{"compound": "a-HfO2 with an OH site density of 6.7 sites/nm²", "system": "reaction [C2H2N3]* + HfCp(NMe2)3 → NMe2* + [C2H2N3]Hf(C5H5)(NMe2)2* (HfCp(NMe2)3 = (cyclopentadienyl)tris(dimethylamido)hafnium) at a full inhibitor layer of 1,2,4-triazole (bound by triazole + OH* → C2H2N3* + H2O; 4.2 per nm²), 1.19 nm² cell, gas at 10 Pa", "method": "transition-state theory on HSE06-D3(BJ)//r²SCAN+rVV10", "remark": "not checked against measurements; an unconfirmed saddle; one patch of a glass that a learned potential made; the product can fall back, so it assumes a further step that takes 1 s; with estimated vibrations", "log10(net TOF / s⁻¹) at 150 °C, without competing reactions": -20.4, "log10(net TOF / s⁻¹) at 250 °C, without competing reactions": -17.8, "log10(net TOF / s⁻¹) at 350 °C, without competing reactions": -16.3}
{"compound": "clean TiN (100) facet", "system": "reaction ZnEt2 → ZnEt* + Et* (ZnEt2 = diethylzinc) at a full inhibitor layer of aniline (bound by aniline → C6H6N* + ½ H2; 4.5 per nm²), less one molecule per cell,, 1.78 nm² cell, gas at 10 Pa", "method": "transition-state theory on r²SCAN+rVV10", "remark": "not checked against measurements; its electronic state is in doubt; the product can fall back, so it assumes a further step that takes 1 s; with estimated vibrations", "log10(net TOF / s⁻¹) at 150 °C, without competing reactions": -2.8, "log10(net TOF / s⁻¹) at 250 °C, without competing reactions": -4.9, "log10(net TOF / s⁻¹) at 350 °C, without competing reactions": -6.2}
{"compound": "bare tungsten(110)", "system": "reaction [C4H9S]* + SiH2(NEt2)2 → NEt2* + [C4H9S]SiH2(NEt2) (SiH2(NEt2)2 = bis(diethylamino)silane) at a full inhibitor layer of butanethiol (bound by BuSH → C4H9S* + ½ H2; 6.1 per nm²), less one molecule per cell,, 1.48 nm² cell, gas at 10 Pa", "method": "transition-state theory on rev-vdW-DF2//r²SCAN+rVV10", "remark": "not checked against measurements; from a constrained structure, not a true saddle; the final products' energy is unknown; the reference layer relaxed to a lower form; with estimated vibrations", "log10(net TOF / s⁻¹) at 150 °C, without competing reactions": -52.0, "log10(net TOF / s⁻¹) at 250 °C, without competing reactions": -42.7, "log10(net TOF / s⁻¹) at 350 °C, without competing reactions": -36.4}
{"compound": "bare copper(111)", "system": "reaction Ru(acac)2(CO)2 → Ru(acac)(CO)2* + acac* (Ru(acac)2(CO)2 = bis(acetylacetonato)dicarbonylruthenium) at a full inhibitor layer of butanethiol (bound by BuSH → C4H9S* + ½ H2; 6.1 per nm²), 1.48 nm² cell, gas at 10 Pa", "method": "transition-state theory on rev-vdW-DF2//r²SCAN+rVV10", "remark": "not checked against measurements; a surface atom is drawn up, over an unknown barrier; from a constrained structure, not a true saddle; its electronic state is in doubt; the final products' energy is unknown; with estimated vibrations", "log10(net TOF / s⁻¹) at 150 °C, without competing reactions": -31.5, "log10(net TOF / s⁻¹) at 250 °C, without competing reactions": -25.9, "log10(net TOF / s⁻¹) at 350 °C, without competing reactions": -22.1}